Computed values

We ran ωB97M-V//r2SCAN+rVV10 on the etch step (*O)2Si(OH)2 + HBr(g) → (*O)2SiBr(OH) + H2O(g) (HBr replacing OH) on hydroxylated α-quartz SiO2(0001) with 9.7 geminal silanols per nm² (1.44 nm² surface cell) (remark: r2SCAN+rVV10 missed its lab check on barriers) and found that its energy barrier from the adsorbed state is 1.01 eV, its ΔE_TS (relative to the separated reactants) is 0.75 eV, its transition-state energy relative to the adsorbed products is 0.44 eV and its overall activation energy with desorption included, taken as the largest climb from any state to a later one is 1.01 eV.
We ran LAK on r2SCAN geometries on an O atom (bonded to 1 In, 1 Ga and 1 Zn; 3.54 Å from the defect) at interstitial H (charge +1; as a hydroxyl; nearest metals Zn at 2.5 Å, Ga at 2.5 Å, Zn at 2.5 Å, Ga at 2.7 Å and Zn at 3.0 Å) in amorphous InGaZnO4 of low density (5.53 g/cm³) (remark: such values missed their lab check; a learned potential made the glass) and found that its ¹⁷O C_Q is 5.12 MHz.